Within r²SCAN+U, rhombohedral Co5CuO8 [#166] is found to have a nearest neighbours (Co–O) of 1.91 Å and a nearest neighbours (Cu–O) of 1.97 Å.
Within r²SCAN+U+rVV10, trigonal VSnInBr6 [#149] is found to have a nearest neighbours (V–Br) of 2.62 Å, a nearest neighbours (Sn–Br) of 2.82 Å and a nearest neighbours (In–Br) of 3.17 Å.
monoclinic AuAg4 [#12] was studied in r2SCAN, where its nearest neighbours (Ag–Ag) equals 2.89 Å and its nearest neighbours (Ag–Au) equals 2.90 Å.
Within r2SCAN, cubic AlBeB [#216] is found to have a nearest neighbours (Al–B) of 2.14 Å and a nearest neighbours (Be–B) of 2.14 Å.
Within r2SCAN, rhombohedral TaZr3Ca4N8 [#166] is found to have a nearest neighbours (Ta–N) of 2.18 Å, a nearest neighbours (Zr–N) of 2.24 Å and a nearest neighbours (Ca–N) of 2.45 Å.
orthorhombic U2PaNiS5 [#36] was studied in r2SCAN, where its nearest neighbours (Ni–S) equals 2.21 Å, its nearest neighbours (Pa–S) equals 2.67 Å and its nearest neighbours (U–S) equals 2.78 Å.
Within r2SCAN, monoclinic Ru2Ni [#15] is found to have a nearest neighbours (Ni–Ru) of 2.56 Å.
Within r²SCAN+U, triclinic RaPuO4(OH)·H2O [#2] is found to have a nearest neighbours (O–H) of 0.97 Å, a nearest neighbours (Pu–O) of 1.86 Å and a nearest neighbours (Ra–O) of 2.73 Å.